Formula & System & Method & Remark & Kinetic isotope effect on the reverse rate, hydrogen over deuterium (at 125 °C) & Kinetic isotope effect on the reverse rate, hydrogen over deuterium (at 400 °C) \\
\hline
SiO$_2$ on biaxially strained Si$_{0.75}$Ge$_{0.25}$(001) (in-plane lattice constant of Si) & Si dangling bond (backed by two Si and one Ge, a centre of the Pb family) near the interface, 0.9 Å into the Si0.75Ge0.25 from interface 1, total charge 0, reaction: Si-H + H2O → Si-OH + H2 & r²SCAN + harmonic transition-state theory & one path at one site in one model; an end point may not be fully relaxed; only H's modes are counted; no tunnelling; not checked against measurements & 2.2 & 2.1 \\
Si₃≡C• defect near the nitrided SiO$_2$/4H-SiC interface on the (0001) and (000-1) faces & 0.9 Å into the 4H-SiC from interface 2, the C face, (000-1), of 4H-SiC against nitrided SiO2, total charge 0, reaction: C• + H2 → C-H + H & r²SCAN + harmonic transition-state theory & one path at one site in one model; only H's modes are counted; no tunnelling; the same calculation in HSE06 missed its lab check & 2.3 & 1.8 \\
oxygen vacancy near the a-SiO$_2$/a-InGaZnO$_4$ interface & 2.2 Å into the amorphous InGaZnO4 from interface 1, total charge +1, reaction: H in the O vacancy → the vacancy + H on a nearby anion & r²SCAN + harmonic transition-state theory & one path at one site in one model; may include a change elsewhere in the stack; the products have a lower arrangement; only H's modes are counted; no tunnelling; not checked against measurements & 5.3 & 2.8 \\